{"compound": "ordered CdS0.8Se0.2(100) surface", "space_group": "No. 82", "system": "13.9 Å slab", "method": "PET-MAD-S 1.6 (machine-learned potential)", "surface energy [J/m2]": 0.8}
{"compound": "Co2NiCu3(11-20) surface", "space_group": "No. 156", "system": "6.2 Å slab", "method": "EAM (force field)", "surface energy [J/m2]": 1.9}
{"compound": "NiPS(001) surface", "space_group": "No. 14", "system": "10.9 Å slab", "method": "MACE-MPA-0 (machine-learned potential)", "surface energy [J/m2]": 0.5}
{"compound": "TiTa2Mo(010) surface", "space_group": "No. 71", "system": "4.6 Å slab", "method": "HSE06", "remark": "doubtful: it includes the strain energy of another functional's geometry", "surface energy [J/m2]": 2.5}
{"compound": "CaLaNiCu(010) surface", "space_group": "No. 38", "system": "7.9 Å slab", "method": "MS0", "remark": "doubtful: it includes the strain energy of another functional's geometry", "surface energy [J/m2]": 0.9}
{"compound": "Ca3PdIn3Sn2(10-10) surface", "space_group": "No. 189", "system": "6.5 Å slab", "method": "HSE06", "remark": "doubtful: it includes the strain energy of another functional's geometry", "surface energy [J/m2]": 0.8}
{"compound": "Gd2CuO4", "space_group": "I4/mmm", "system": "(100) surface, 3.9 Å film", "method": "r²SCAN", "remark": "doubtful: it includes the strain energy of another functional's geometry", "surface energy [J/m2]": 1.2}
{"compound": "Zr2TiGa2(100) surface", "space_group": "No. 127", "system": "3.5 Å slab", "method": "PBEsol", "surface energy [J/m2]": 2.3}
{"compound": "Sr2Ni2Sn2N(010) surface", "space_group": "No. 12", "system": "8.3 Å slab", "method": "r²SCAN+rVV10", "surface energy [J/m2]": 1.2}
{"compound": "Sc4InAl", "space_group": "P-6m2", "system": "(11-20) surface, 9.8 Å film", "method": "HSE06", "remark": "doubtful: it includes the strain energy of another functional's geometry", "surface energy [J/m2]": 1.2}
{"compound": "CuSnBiTe3(100) surface", "space_group": "No. 11", "system": "9.0 Å slab", "method": "r²SCAN", "remark": "doubtful: it includes the strain energy of another functional's geometry", "surface energy [J/m2]": 0.3}
{"compound": "Ti2MoGe2", "space_group": "P4/mbm", "system": "(101) surface, 12.3 Å film", "method": "SOGGA", "remark": "doubtful: it includes the strain energy of another functional's geometry", "surface energy [J/m2]": 2.4}